{"compound": "orthorhombic ZrGeH3", "space_group": "Cmcm", "method": "PBE", "density [g/cm³]": 5.342, "mean distance to the nearest neighbour [Å]": 1.899, "lattice constant a [Å]": 3.605, "lattice constant b [Å]": 10.38, "lattice constant c [Å]": 5.544, "mean distance from the Ge site to its 2 nearest neighbours [Å]": 1.825}
{"compound": "tetragonal ordered ZnSe0.5S0.5", "space_group": "P-4m2", "method": "PBEsol", "density [g/cm³]": 4.850, "mean distance to the nearest neighbour [Å]": 2.357, "lattice constant a [Å]": 3.883, "lattice constant c [Å]": 5.490, "mean distance from the Zn site to its 4 nearest neighbours [Å]": 2.378}
{"compound": "rocksalt LaS", "space_group": "Fm-3m", "method": "r2SCAN", "density [g/cm³]": 5.577, "mean distance to the nearest neighbour [Å]": 2.941, "lattice constant a [Å]": 5.883, "mean distance from the La site to its 6 nearest neighbours [Å]": 2.941, "experimental value": "density 5.75 g/cm³ (293 K), a = 5.84 Å (rock-salt)"}
{"compound": "C15 GdRh2", "method": "PBEsol", "density [g/cm³]": 11.61, "mean distance to the nearest neighbour [Å]": 2.790, "lattice constant a [Å]": 7.462, "mean distance from the Gd site to its 16 nearest neighbours [Å]": 3.128, "experimental value": "a = 7.47 Å (MgCu2 type, Rh-rich sample)"}
{"compound": "GaAlAs2", "space_group": "P3m1", "method": "r2SCAN", "density [g/cm³]": 4.483, "mean distance to the nearest neighbour [Å]": 2.454, "lattice constant a [Å]": 4.000, "lattice constant c [Å]": 6.589, "mean distance from the As site to its 4 nearest neighbours [Å]": 2.457}